| crystal | symmetry | case | method | remark | result |
|---|---|---|---|---|---|
| wurtzite AlN | P63mc | Be on Al's site next to a vacancy of N, charge +1, spin 1/2, about Cs symmetry, nucleus: N with 4 Al at 1.85 to 1.91 Å, 1.85 Å from the atom with the most spin, mean of 2 alike | PBEsol on HSE06 geometries | - | isotropic ¹⁴N hfcc 5.12 MHz; ¹⁴N dipolar HFCC A_dip (A∥ = A_iso + 2A_dip) 1.42 MHz; quadrupolar coupling constant C_Q for nitrogen-14 0.48 MHz; Voronoi spin population of the atom 0.028 electrons |
| B1 magnesium oxide | - | complex formed by an O vacancy and N on the O site (VO–NO), charge 0, spin 1/2, about C2v symmetry, nucleus: N with 6 Mg at 2.04 to 2.09 Å, part of the defect, 4.74 Å from the atom with the most spin | HSE06 | - | isotropic ¹⁴N hfcc 8.09 MHz; ¹⁴N dipolar HFCC A_dip (A∥ = A_iso + 2A_dip) 2.77 MHz; quadrupolar coupling constant C_Q for nitrogen-14 0.85 MHz; asymmetry parameter of the electric-field-gradient (EFG) tensor 0.23; Voronoi spin population of the atom 0.053 electrons; s-projected spin magnetization within the atom's PAW sphere 0.003 electrons |
| h-boron nitride | - | complex formed by Si on the B site and Al on the B site (SiB–AlB), at the measured lattice, charge 0, spin 1/2, about C1 symmetry, nucleus: N with 2 B at 1.42 to 1.44 Å and 1 Si at 1.70 Å, 1.7 Å from the atom with the most spin | r2SCAN on HSE06 geometries | in a test radical the isotropic part was over 25% off the all-electron value | isotropic ¹⁴N hfcc 22.4 MHz; ¹⁴N dipolar HFCC A_dip (A∥ = A_iso + 2A_dip) 2.80 MHz |
| alpha-gallium nitride | - | complex formed by Li on the Ga site and In on the Ga site (LiGa–InGa), charge 0, spin 1, about C1 symmetry, nucleus: N with 3 Ga at 1.94 to 1.96 Å and 1 Li at 2.26 Å, with the most spin | PBEsol on HSE06 geometries | - | isotropic ¹⁴N hfcc 6.47 MHz; ¹⁴N dipolar HFCC A_dip (A∥ = A_iso + 2A_dip) 10.2 MHz; quadrupolar coupling constant C_Q for nitrogen-14 1.39 MHz; Voronoi spin population of the atom 0.457 electrons |
| hexagonal La2O3 | P-3m1 | N on O's site next to N on O's site, charge +2, spin 1, on the O site with 6 La at a mean 2.73 Å and the O site with 4 La at a mean 2.39 Å, about Cs symmetry, nucleus: N with 1 N at 1.26 Å and 6 La at 2.69 to 3.08 Å, part of the defect and with the most spin | DD-PBE0 on HSE06 geometries | - | isotropic ¹⁴N hfcc 7.65 MHz; ¹⁴N dipolar HFCC A_dip (A∥ = A_iso + 2A_dip) -10.6 MHz; quadrupolar coupling constant C_Q for nitrogen-14 0.20 MHz; Voronoi spin population of the atom 0.841 electrons |
| beta-silicon nitride | - | Ir at an interstitial site (Ir_i), charge -2, spin 1/2, about C3h symmetry, nucleus: N with 3 Si at 1.73 to 1.79 Å, 2.57 Å from the atom with the most spin, mean of 3 alike | r2SCAN on HSE06 geometries | this charge is never the stable one; in a test radical the isotropic part was over 25% off the all-electron value | isotropic ¹⁴N hfcc 12.8 MHz; ¹⁴N dipolar HFCC A_dip (A∥ = A_iso + 2A_dip) 3.85 MHz |
| HfZrO4 (HZO) | #7 | complex formed by N on the O site and N on the O site (NO–NO), polar orthorhombic phase, Hf and Zr in alternate (001) planes, charge -1, spin 1/2, on the O site with 2 Hf and 1 Zr at a mean 2.11 Å and the O site with 2 Hf and 2 Zr at a mean 2.19 Å, about C1 symmetry, nucleus: N with 2 Zr at 2.09 to 2.20 Å and 2 Hf at 2.11 to 2.18 Å, part of the defect, 2.84 Å from the atom with the most spin | DD-PBE0 on HSE06 geometries | this charge is never the stable one | isotropic ¹⁴N hfcc 6.08 MHz; ¹⁴N dipolar HFCC A_dip (A∥ = A_iso + 2A_dip) 3.59 MHz; quadrupolar coupling constant C_Q for nitrogen-14 -1.01 MHz; Voronoi spin population of the atom 0.067 electrons |
| monoclinic ZrO2 | P21/c | N on O's site next to Ti on Zr's site, charge +2, spin 1/2, on the O site with 3 Zr at a mean 2.09 Å, about C1 symmetry, nucleus: N with 1 O at 1.36 Å, 1 Ti at 2.02 Å and 1 Zr at 2.37 Å, part of the defect and with the most spin | DD-PBE0 on HSE06 geometries | - | isotropic ¹⁴N hfcc 30.7 MHz; ¹⁴N dipolar HFCC A_dip (A∥ = A_iso + 2A_dip) 39.8 MHz; quadrupolar coupling constant C_Q for nitrogen-14 -5.67 MHz; Voronoi spin population of the atom 0.777 electrons |